DFT results

orthorhombic CaZn2 in No. 74, P = 3 GPa
functional: GGA-PBEsol
density of states within about 0.2 eV of the Fermi energy: 0.503 states/eV per atom
melting point: 1100 K
experiment: CaZn2 (Imma) at ambient pressure: melting point = 690 °C

AlIn in P-6m2
functional: GGA-PBE
density of states within about 0.2 eV of the Fermi energy: 0.458 states/eV per atom

AuMn2TiO4 in Pmmm
functional: LDA (VWN)
density of states within about 0.2 eV of the Fermi energy: 0.229 states/eV per atom
spin polarisation in the vicinity of the Fermi level: -61.38 %
highest spin moment of any atom: 4.153 Bohr magnetons

B2 WMo, initially P4/mmm
functional: revPBE
density of states within about 0.2 eV of the Fermi energy: 0.529 states/eV per atom
Hill-averaged shear modulus G_H: 135.3 GPa
E_Hill: 350.5 GPa
elastic constant C11: 495.7 GPa
elastic constant C12: 179.2 GPa
elastic constant C44: 121.9 GPa

orthorhombic Ti2CrN3 in No. 71, (001)-plane biaxial strain: +1.6%
functional: WC
density of states within about 0.2 eV of the Fermi energy: 0.394 states/eV per atom
spin polarisation in the vicinity of the Fermi level: -17.53 %
highest spin moment of any atom: 1.993 Bohr magnetons

tetragonal BaFe2As2 (Ba122) in No. 139, P = 20 GPa
functional: GGA-PBEsol
density of states within about 0.2 eV of the Fermi energy: 0.479 states/eV per atom

rhombohedral BaHfH6 in No. 166
functional: GGA-PBE
density of states within about 0.2 eV of the Fermi energy: 0.077 states/eV per atom

monoclinic IrCo2PdSi4 in No. 6
functional: LDA
density of states within about 0.2 eV of the Fermi energy: 0.284 states/eV per atom

NaCuHg in P-6m2
functional: GGA-PBEsol
remark: doubtful
density of states within about 0.2 eV of the Fermi energy: 0.288 states/eV per atom
average band velocity magnitude at E_F: 9.678 10⁵ m/s

monoclinic Pd2Ni2SiGe3 in No. 6, +2% (001) biaxial strain, out-of-plane dimension fixed
functional: GGA-PBEsol
density of states within about 0.2 eV of the Fermi energy: 0.301 states/eV per atom
E_strain: 11.40 meV per atom
average in-plane stress (tensile positive): 6.233 GPa

tetragonal TaVSe5 in No. 107
functional: GGA-PBE
density of states within about 0.2 eV of the Fermi energy: 0.568 states/eV per atom
spin polarisation in the vicinity of the Fermi level: 37.46 %
highest spin moment of any atom: 0.933 Bohr magnetons

tetragonal Sr2TiVO6 in No. 123
functional: GGA-PBE
density of states within about 0.2 eV of the Fermi energy: 0.247 states/eV per atom
spin polarisation in the vicinity of the Fermi level: 72.90 %
highest spin moment of any atom: 0.818 Bohr magnetons

GeSi4C5 in R3m, at 1 GPa
functional: r²SCAN
density of states within about 0.2 eV of the Fermi energy: 0.156 states/eV per atom

orthorhombic HFeSe2 in No. 58
functional: TPSS
density of states within about 0.2 eV of the Fermi energy: 0.290 states/eV per atom
spin polarisation in the vicinity of the Fermi level: 0.12 %
highest spin moment of any atom: 0.689 Bohr magnetons

C15 ZrZn2, -3% axial strain in the [001] direction
functional: optB88-vdW
density of states within about 0.2 eV of the Fermi energy: 1.214 states/eV per atom
E_strain: 7.966 meV per atom
applied uniaxial stress (σ > 0 for tension): -5.409 GPa

orthorhombic Co3Ir in No. 25
functional: GGA-PBE
density of states within about 0.2 eV of the Fermi energy: 1.092 states/eV per atom
spin polarisation in the vicinity of the Fermi level: -22.66 %
highest spin moment of any atom: 1.841 Bohr magnetons

fluorite-type LaH2 in Fm-3m
functional: r²SCAN
density of states within about 0.2 eV of the Fermi energy: 0.302 states/eV per atom
average band velocity magnitude at E_F: 5.366 10⁵ m/s

trigonal RuIrBr6 in No. 162
functional: PBE+D3(BJ)
remark: doubtful
density of states within about 0.2 eV of the Fermi energy: 0.268 states/eV per atom

tetragonal CuO (cupric oxide) in No. 131, (001)-plane biaxial strain: -2.25%
functional: LDA
density of states within about 0.2 eV of the Fermi energy: 0.560 states/eV per atom
average band velocity magnitude at E_F: 3.034 10⁵ m/s
E_strain: 7.194 meV per atom
average in-plane stress (tensile positive): -4.722 GPa

trigonal ZrSnTe4 in No. 164, +1% (0001) biaxial strain, out-of-plane dimension fixed
functional: r²SCAN+rVV10
density of states within about 0.2 eV of the Fermi energy: 0.243 states/eV per atom

monoclinic Pt3CoGeSi3 in No. 6, (001)-plane biaxial strain: -1%
functional: GGA-PBEsol
density of states within about 0.2 eV of the Fermi energy: 0.280 states/eV per atom
E_strain: 2.921 meV per atom
average in-plane stress (tensile positive): -3.210 GPa

orthorhombic WMoCu3Al3 in No. 25, +0.8% axial strain in the [100] direction
functional: LDA
density of states within about 0.2 eV of the Fermi energy: 0.515 states/eV per atom

SnSSe, sheet, on the lattice of WSSe
functional: r²SCAN
density of states within about 0.2 eV of the Fermi energy: 0.597 states/eV per atom

tetragonal Cs2LiGaI6 in No. 123
functional: r²SCAN+D4
density of states within about 0.2 eV of the Fermi energy: 0.200 states/eV per atom

tetragonal Ni4AgZn5 in No. 123, -1.5% axial strain in the [110] direction
functional: GGA-PBE
density of states within about 0.2 eV of the Fermi energy: 0.329 states/eV per atom
E_strain: 0.879 meV per atom
applied uniaxial stress (σ > 0 for tension): -1.568 GPa

orthorhombic HfTaSi4 in No. 38
functional: GGA-PBE
density of states within about 0.2 eV of the Fermi energy: 0.439 states/eV per atom

hexagonal LuRu5 in No. 191
functional: GGA-PBEsol
density of states within about 0.2 eV of the Fermi energy: 1.787 states/eV per atom
highest spin moment of any atom: 0.000 Bohr magnetons

GeHg2SnO5 in P3m1, at 3 GPa
functional: r²SCAN+rVV10
density of states within about 0.2 eV of the Fermi energy: 0.158 states/eV per atom

orthorhombic AlBP2 in No. 51
functional: LDA
remark: doubtful
density of states within about 0.2 eV of the Fermi energy: 0.046 states/eV per atom

cubic Ti3Sn in No. 221
functional: r²SCAN
density of states within about 0.2 eV of the Fermi energy: 1.190 states/eV per atom
average band velocity magnitude at E_F: 2.085 10⁵ m/s

Pt2Ni2Ga3Al3 in Pm, -1.5% biaxial strain in the (001) plane
functional: GGA-PBE
density of states within about 0.2 eV of the Fermi energy: 0.228 states/eV per atom
E_strain: 5.503 meV per atom
average in-plane stress (tensile positive): -3.981 GPa

trigonal RhCo in No. 164
functional: GGA-PBE
density of states within about 0.2 eV of the Fermi energy: 1.327 states/eV per atom
spin polarisation in the vicinity of the Fermi level: -22.74 %
highest spin moment of any atom: 1.892 Bohr magnetons